Computed values

amorphous Co37Fe30P22Nb11 by DFT (r2SCAN) (remark: a learned potential made the glass) => mass density ρm 7.682 g/cm3, mean coordination 12.0, mean bond distance 2.568 Å, per-atom formation energy -0.207 eV per atom
cobalt-iron-boron amorphous alloy (49 at.% Co, 25 at.% Fe and 26 at.% B) by DFT (r2SCAN) (remark: a learned potential made the glass) => mass density ρm 7.847 g/cm3, mean coordination 12.1, mean bond distance 2.391 Å, per-atom formation energy -0.0118 eV per atom
amorphous As37Se47S16 by r2SCAN+rVV10 (remark: a learned potential made the glass) => mass density ρm 4.154 g/cm3, modulus of elasticity in tension 15.7 GPa, mean coordination 2.37, mean bond distance 2.386 Å, per-atom formation energy -0.0379 eV per atom
amorphous germanium-arsenic-tellurium-selenium (47 at.% Ge, 14 at.% As, 31 at.% Te and 8 at.% Se) by r2SCAN+rVV10 (remark: a learned potential made the glass) => mass density ρm 5.194 g/cm3, modulus of elasticity in tension 30.0 GPa, mean coordination 3.09, mean bond distance 2.579 Å, per-atom formation energy 0.0521 eV per atom